First-principles data

Within HSE06, boron on the gallium site paired with a missing gallium atom in wurtzite gallium nitride (P63mc) (charge -1, spin 1, about C1 symmetry, nucleus: Ga with 4 N at 1.93 to 1.99 Å, 1.99 Å from the atom with the most spin) (remark: the isotropic part lacks core polarization) is found to have a ⁶⁹Ga isotropic hyperfine coupling of -48.9 MHz and an axial hyperfine coupling constant b of ⁶⁹Ga (with A∥ = a + 2b) of -0.87 MHz.
Within DD-PBE0 on HSE06 geometries, carbon on the oxygen site paired with carbon on the oxygen site in β-gallium(III) oxide (C2/m) (charge -1, spin 1/2, on the O site with 3 Ga at a mean 1.87 Å and the O site with 3 Ga at a mean 1.87 Å, about C2h symmetry, nucleus: Ga with 3 O at 1.85 to 1.87 Å and 1 C at 1.99 Å, 1.99 Å from the atom with the most spin, mean of 4 alike) (remark: the isotropic part lacks core polarization) is found to have a ⁶⁹Ga isotropic hyperfine coupling of 533 MHz and an axial hyperfine coupling constant b of ⁶⁹Ga (with A∥ = a + 2b) of 29.3 MHz.